Computed values

According to r2SCAN, Au2Pd2Nb in C2/m has a principal component of the electric field gradient at the niobium site of -4.02 ×10²¹ V/m², an EFG asymmetry parameter η at the Nb site of 0.73, a magnitude of the Nb quadrupole coupling constant of 31.1 MHz, a highest Nb NQR frequency of 4.95 MHz, a principal component of the electric field gradient at the palladium site of -4.26 ×10²¹ V/m² and an EFG asymmetry parameter η at the Pd site of 0.30.
According to r2SCAN, AlNi2Si3 in C2221 has a Ni 3d projected DOS at the Fermi level (states/eV per Ni atom) of 0.14, an Al 3p projected DOS at the Fermi level (states/eV per Al atom) of 0.11 and a Si 3p projected DOS at the Fermi level (states/eV per Si atom) of 0.14.
At the r2SCAN+rVV10 shifted to the HSE06 gap level, PaLa2NaS6 in R3 shows a refractive index at 589 nm (E ⊥ c) of 2.47 and a refractive index n in the crystallographic c direction at λ = 589 nm of 2.44.
At the r2SCAN level, Mg5Rh6Sb in Immm shows an E_f of -0.60 eV/atom.
At the r2SCAN+rVV10 level, ScTl2LiCl6 in Fm-3m shows an E_f of -1.95 eV/atom.
According to r2SCAN, Al5Ga2La2 in P4/mmm has an E_f of -0.43 eV/atom.
According to r2SCAN, Pt4MgYSi2 in Amm2 has a CIE 1976 lightness of 74, a CIELAB a* (+ red, − green) of 3, a CIE b* of 2 and a C* (CIELAB color) of 3.
According to r2SCAN+rVV10 shifted to the HSE06 gap, CuBa2O2I in P21/m has a n (λ = 589 nm, E at 15° to a) of 1.92, a refractive index at 589 nm at 16° to the c axis of 1.95 and an index of refraction for b-polarized light (589 nm) of 1.97.